r²SCAN+rVV10 predicts that initially bare cubic TaN(100), after adsorbing 5.2 F per nm² (0.77 nm² cell) (remark: from a provisional projection; r2SCAN+rVV10's magnetism here may be an artefact; the starting surface has a lower form) has a mean F-Ta ICOHP (added F bonded to 1 Ta) of -6.81 eV and a mean F-Ta bond order ICOBI (added F bonded to 1 Ta) of 0.76.